rhombohedral ordered Cd0.6Hg0.4S0.6Se0.4 (R3m, #160) was studied in PBEsol (remark: without LO-TO splitting), where its ω_max(Γ) equals 280 cm-1.

rhombohedral In6GaSb7 (R3m, #160) was studied in PET-MAD-S 1.6 (machine-learned potential) (remark: without LO-TO splitting), where its ω_max(Γ) equals 205 cm-1.

Within PET-OMat-S (machine-learned potential), trigonal HfPt2O6 (P-31m, #162) (remark: without LO-TO splitting) is found to have an ω_max(Γ) of 720 cm-1.

RbGdIn2I6 (R3) was studied in PBEsol (remark: without LO-TO splitting), where its ω_max(Γ) equals 127 cm-1.

tetragonal NaBZrO4 (I-4, #82) was studied in MACE-MPA-0 (machine-learned potential) (remark: without LO-TO splitting), where its ω_max(Γ) equals 842 cm-1.

tetragonal Li2CdI4 (I-42m, #121) was studied in BEEF-vdW (remark: doubtful: the result may have an error that comes from the set-up or the analysis; without LO-TO splitting), where its ω_max(Γ) equals 251 cm-1.

NbFe2In (Fm-3m) (+1% biaxial strain in the (110) plane) was studied in r2SCAN (remark: without LO-TO splitting), where its ω_max(Γ) equals 263 cm-1.

Within r2SCAN+D3(BJ), triclinic YPSe4 (P-1, #2) (under 0.5 GPa) (remark: without LO-TO splitting) is found to have an ω_max(Γ) of 476 cm-1.

Within PBEsol, MgGePAs (R3m) (remark: without LO-TO splitting) is found to have an ω_max(Γ) of 399 cm-1.

Within PBEsol, L12 Pt3Ag (Pm-3m) (+2.4% biaxial strain in the (001) plane, other dimensions held) (remark: without LO-TO splitting) is found to have an ω_max(Γ) of 185 cm-1.

Within PBEsol, Cd2Zn3Se3Te2 (R3m) (-0.5% biaxial strain in the (11-20) plane) (remark: without LO-TO splitting) is found to have an ω_max(Γ) of 229 cm-1.

Within PET-OMAD-S (machine-learned potential), rhombohedral Ta2W5 (R-3m, #166) (remark: without LO-TO splitting) is found to have an ω_max(Γ) of 196 cm-1.

Within PBEsol, rhombohedral Ti2BTe (R-3m, #166) (cell parameters taken from Hf2BTe) (remark: without LO-TO splitting) is found to have an ω_max(Γ) of 456 cm-1.

Within LDA, AgCuTlInTe4 (I-4) (remark: without LO-TO splitting) is found to have an ω_max(Γ) of 183 cm-1.

AlZrTa (Cmme) was studied in PET-OMAD-S (machine-learned potential) (remark: without LO-TO splitting), where its ω_max(Γ) equals 310 cm-1.

Within PBEsol, orthorhombic La2Cu2Sn (Cmmm, #65) (remark: without LO-TO splitting) is found to have an ω_max(Γ) of 166 cm-1.